{"formula": "Si(100)-(2×1):H with one H per dimer atom", "case": "reaction Si-H* + Si2Cl6 → Si-Si(SiCl3)Cl2* + HCl, 1.18 nm² cell", "xc": "r2SCAN+rVV10", "length of the new Si-Si bond in the product [Å]": 2.34}